First-principles data

With r2SCAN+rVV10, we obtain for Pd single atom on freestanding graphene with a V6 hole (one C6 ring removed) edged by 6 substitutional N atoms (remark: not checked against measurements; the atom falls into the opening, which then holds it; leaving the opening costs more) an Eb for penetration through the sheet, from the landing site of 0.00 eV. Calculations on a Ga atom (bonded to 4 O at 1.81 to 1.87 Å) in amorphous In-Ga-Zn oxide (In:Ga:Zn = 2:3:1) (defect-free, quenched sample 2) with LAK on r2SCAN geometries (remark: such values missed their lab check; a learned potential made the glass) yield a C_Q (e²qQ/h) of ⁷¹Ga of 13.3 MHz. Calculations on gaseous GaMe(NSi2H6) (name: (disilylamido)(methyl)gallium) with ωB97M-V//ωB97X-D3(BJ) (remark: not checked against measurements) yield an adiabatic electron affinity of 1.86 eV. With HSE06 on r2SCAN geometries, we obtain for a Ga atom (bonded to 5 O; 3.56 Å from the defect) at an O vacancy holding two H (charge +2; as one H on metal and a hydroxyl; the missing O was bonded to 3 Ga; nearest metals Ga at 2.0 Å, Ga at 2.2 Å, Ga at 2.6 Å, Ga at 3.2 Å and Ga at 3.4 Å) in amorphous InGaO_x (In/Ga = 1/5) (remark: such values missed their lab check; a learned potential made the glass) a C_Q (e²qQ/h) of ⁷¹Ga of 23.8 MHz. Calculations on MoP (molybdenum phosphide) (space group P6̄m2) ((101̄1) single crystal, transport along [1̄21̄0], fully diffuse surface scattering (p = 0)) with r2SCAN + a Boltzmann size-effect model (remark: not checked against measurements; its bulk resistivity comes from a calculation that missed its lab check) yield a line resistivity at 295 K (5 nm CD, aspect ratio 1) of 35.8 uOhm cm, a line resistivity at 295 K (10 nm CD, aspect ratio 1) of 24.1 uOhm cm and a line resistivity at 295 K (20 nm CD, aspect ratio 1) of 18.1 uOhm cm. With HISS, we obtain for vacant O site near the boundary between non-crystalline SiO₂ and non-crystalline InGaZnO₄ (1.2 Å deep in the a-InGaZnO₄ layer measured from interface 2, bonded to 3 In) (remark: one site in one model; an unsure charge correction; the same calculation in HSE06 missed its lab check) an effective correlation energy U_eff at charge state 0 of 1.99 eV. With B2GP-PLYP-D3(BJ)//ωB97X-D3(BJ), we obtain for gaseous La(vinyl)Cl2 (name: dichloro(vinyl)lanthanum) (remark: not checked against measurements) a VIE of 9.48 eV, an adiabatic IP (cation undergoes rearrangement) of 8.25 eV, a vertical EA of 0.93 eV, an adiabatic electron affinity of 1.08 eV and an E(neutral) − E(anion) at the anion's equilibrium geometry of 1.22 eV. Calculations on an adatom of Se on free-standing puckered monolayer SnSe with HSE06 hybrid DFT (remark: such values missed their lab check) yield a transition level ε(+2/0) measured from the VBM of -0.07 eV, a transition level ε(+2/0) measured down from the CBM of 1.67 eV, an absolute (+2/0) transition level (vacuum level = 0) of -4.84 eV, a transition level ε(0/−2) measured from the VBM of 1.09 eV, a transition level ε(0/−2) measured down from the CBM of 0.51 eV and an absolute (0/-2) transition level (vacuum level = 0) of -3.69 eV. Calculations on MoO2Cl2 adsorbed on a full inhibitor layer of 2,2,6,6-tetramethyl-3,5-heptanedione (enol) (bound by Hthd + OH* → C11H19O2* + H2O; 1.4 per nm²) on a-SiO₂ slab with 4.1 surface OH per nm² (supercell area of 1.45 nm²) with r2SCAN+rVV10 (remark: one patch of a glass that a learned potential made; the reference layer relaxed to a lower form; the slab has a lower form) yield a nearest-neighbour distance from the molecule's Mo to surface O of 2.31 Å, a Δz of the precursor's Mo from the undisturbed layer's top heavy atom, positive above it of -2.3 Å and a net Bader charge of the adsorbed molecule of -0.09 e. Calculations on gaseous GeI3 with ωB97M-V//PBE0-D3(BJ) yield a ground-state spin multiplicity of 2. Calculations on the surface step with line direction [11̄0] on the (110) plane of MoSi₂ (molybdenum disilicide) (C11b structure, unreconstructed, one layer high, from the vicinal (2 2 -1) surface with terraces 15.6 Å wide, third lowest-energy edge termination in PBEsol at midway chemical potentials, whose least coordinated atom is Mo with 5 neighbours, with 1 fewer Si atom per period than the crystal and its terraces would have) with LDA on rescaled PBEsol geometries (remark: such dipoles came out smaller than the few measured ones) yield a dipole moment per step-edge period μ_step (positive for a work function decrease) of 0.510 D. With r2SCAN+rVV10 with HSE06 band edges, we obtain for the Liᵢ defect in CdI2-type hafnium disulfide (growth conditions chosen to minimise the dopant's formation energy, Li chemical potential -1.66 eV referenced to the element) (remark: a lower state may be missing; not checked against measurements) a formation energy in the +1 charge state with the Fermi level at the valence band maximum of -1.65 eV and a defect formation energy E^f for a mid-gap Fermi level of -0.72 eV. With HSE06 (relaxed in HSE06), we obtain for the self-trapped-hole peroxide state (q = +2) in a-In-Ga-Zn-O with In:Ga:Zn = 1:1:4 (in a few-Å radius around a VBM O site, initial first shell: 3 Zn at 1.87, 1.94, 1.96 Å, εF at the CBM, w.r.t. the pristine host film) (remark: a learned potential made the glass; not checked against measurements, and a related check on crystals missed; one site in one model) a formation energy in charge state +2 of 2.73 eV. Calculations on the Si-terminated NiSi₂(111) surface with one Si atom at 3.0 Å depth replaced by W (W moves off-site on relaxation) with BEEF-vdW on rescaled rev-vdW-DF2 geometries (remark: the same calculation in rev-vdW-DF2 missed its lab check on pure metals) yield a W_Si defect formation energy with chemical potentials from solid W and solid Si of 1.38 eV and an E_seg (vs. equivalent site 4.6 Å deep, negative when this site is preferred) of 0.10 eV. Calculations on the gas-phase reaction Hf(CH3O)(MeCp)2(CH3) + SiH3OH → Hf(OSiH3)(CH3O)(MeCp)2 + CH4 (second reactant: a molecular model of a lone silanol, in its smallest model; surface modeled: silica) with ωB97X-D3(BJ) yield a reacting Hf-C bond length in reactant 1 of 2.27 Å, a Mayer bond index for the Hf-C bond that reacts in the first reactant of 1.07, a Hirshfeld charge of Hf in the first reactant of 0.56 e, a length of the reacting H–O bond in the second reactant of 0.96 Å and a Mayer's bond order for the reacting hydrogen-oxygen bond in the second-listed reactant of 0.94. With HSE06 on r2SCAN geometries, we obtain for an O atom (bonded to 2 In and 2 Zn; 2.44 Å from the defect) at interstitial H (charge -1; as H on metal; nearest metals Zn at 1.8 Å, In at 1.9 Å, Zn at 2.7 Å, Ga at 2.7 Å and In at 2.8 Å) in amorphous InGaZnO4 of low density (5.24 g/cm³) (remark: such values missed their lab check; a learned potential made the glass; usually not the lowest form at this charge; includes a lasting rearrangement of the glass) an oxygen-17 quadrupolar coupling C_Q of -1.23 MHz.